With DFT (PBE), we obtain for V2SiN2S2 [P-6m2] (-2.4% biaxial strain in the (0001) plane) (remark: without LO-TO splitting) a highest Γ-point phonon frequency of 992 cm⁻¹.